r2SCAN gives an Au<sub>i</sub><sup>0</sup> center in Ni<sub>3</sub>Au<sub>2</sub>CuSn<sub>6</sub> (P-31m) (36-site supercell, all Δμ = 0 relative to the elemental phases) a formation energy E<sub>f</sub> of 0.09 eV. HSE06+D3(BJ) gives a neutral Sn vacancy (next to 2 S and 4 Se) in HfSn3S6Se2 (Pm) (24-atom cell, from the pure elements) (remark: doubtful: it includes the strain energy of another functional's geometry) a formation energy E<sub>f</sub> of 4.52 eV. PBEsol predicts that a Zr<sub>Rh</sub><sup>0</sup> center in Zr<sub>4</sub>RuRh (P4/mmm) (24-site supercell, all Δμ = 0 relative to the elemental phases) has a formation energy E<sub>f</sub> of 2.36 eV. r2SCAN+SOC predicts that an Au<sub>Sn</sub><sup>0</sup> center (site 1 of 3) in Ba<sub>2</sub>Au<sub>3</sub>Sn<sub>4</sub>As (P-4m2) (30-site supercell, all Δμ = 0 relative to the elemental phases) (remark: doubtful: it includes the strain energy of another functional's geometry) has a formation energy E<sub>f</sub> of 0.59 eV.